DFT results

Q: What does r2SCAN+rVV10 give for adsorbed WF$_{6}$ on bare Nb(110) (coverage 0.81 per nm², intact) (remark: partly dissociated, with a bond stretched by over 18%; at best metastable, as a reacted form is lower in r2SCAN+rVV10)?
A: The shortest bond from adsorbate W to surface Nb is 2.78 angstrom, the shortest bond from adsorbate F to surface Nb is 2.12 angstrom and the largest W-F bond length change upon adsorption is 0.429 angstrom.